| Formula | System | Method | Remark | Shortest bond from adsorbate O to surface Al [Å] | Shortest hydrogen bond (O-H···F, from the adsorbate's H to the acceptor) [Å] | Largest change in C-O bond length on adsorption [Å] | Largest change in O-H bond length on adsorption [Å] | Largest change in C-H bond length on adsorption [Å] |
|---|---|---|---|---|---|---|---|---|
| MeOH adsorbed on fluorinated α-Al2O3(0001), with 5.1 terminal F and 5.1 bridging F per nm² | associative (non-dissociative) adsorption at 0.73 nm⁻² | r2SCAN+rVV10 | a bond of the surface opens | 1.87 | 1.68 | 0.048 | 0.018 | -0.012 |